DFT results

orthorhombic CsY$_{14}$Ge$_{12}$Te$_2$ [Immm] by r2SCAN -> shear modulus 40 GPa, Young's modulus 99 GPa